Computed values

Q: What does r2SCAN+rVV10 give for the reaction O-H* + HfCl4 → O-HfCl3* + HCl at a full inhibitor layer of pivalic acid (bound by tBuCOOH + OH* → C5H9O2* + H2O; 3.3 per nm²), less one molecule per cell, on amorphous HfO2 with 6.7 OH per nm² (1.19 nm² cell) (remark: not checked against measurements; one patch of a glass that a learned potential made)?
A: The reaction energy from the separated reactants to the separated products is -0.63 eV.